When PtBi2 (P-3m1) (started as C2/m) is calculated with r²SCAN, the mean density of states in a window of roughly ±0.2 eV centred on EF is 0.586 states/eV per atom. When tetragonal Fe1 Mn1 (P4/nmm) (biaxially strained by +0.75% in the (001) plane) is calculated with GGA-PBEsol, the mean density of states in a window of roughly ±0.2 eV centred on EF is 1.338 states/eV per atom, the ⟨vF⟩ is 1.900 10⁵ m/s, the spin polarization near the Fermi level is 49.60 %, the maximum local spin moment is 2.189 μB, the energy relative to the unstrained structure is 0.939 meV per atom and the average in-plane stress (tensile positive) is 1.857 GPa. We ran DFT-LDA on rhombohedral Ru1 Ta1 (R-3m) and found that its mean density of states in a window of roughly ±0.2 eV centred on EF is 1.179 states/eV per atom and its ⟨vF⟩ is 4.323 10⁵ m/s. When TaNbB2 (Amm2) (+0.75% shear strain between [001] and [100]) is calculated with GGA-PBE, the mean density of states in a window of roughly ±0.2 eV centred on EF is 0.220 states/eV per atom and the ⟨vF⟩ is 6.086 10⁵ m/s. When Pd2GeSi (Pmc21) (-1.5% biaxial strain in the (001) plane) is calculated with GGA-PBEsol, the mean density of states in a window of roughly ±0.2 eV centred on EF is 0.241 states/eV per atom, the energy relative to the unstrained structure is 4.826 meV per atom and the average in-plane stress (tensile positive) is -3.027 GPa. When monoclinic Br2 S1 Si1 (C2/m) is calculated with GGA-PBE, the mean density of states in a window of roughly ±0.2 eV centred on EF is 0.312 states/eV per atom. When hexagonal Co1 Cu6 Pt1 (P-6m2) is calculated with GGA-PBE, the mean density of states in a window of roughly ±0.2 eV centred on EF is 0.830 states/eV per atom, the spin polarization near the Fermi level is -59.55 % and the maximum local spin moment is 1.447 μB. We ran LDA (VWN) on GdCo3B2 (P6/mmm) (+3% uniaxial strain along [0001], other dimensions held) and found that its mean density of states in a window of roughly ±0.2 eV centred on EF is 0.612 states/eV per atom, its spin polarization near the Fermi level is 1.00 % and its maximum local spin moment is 6.912 μB.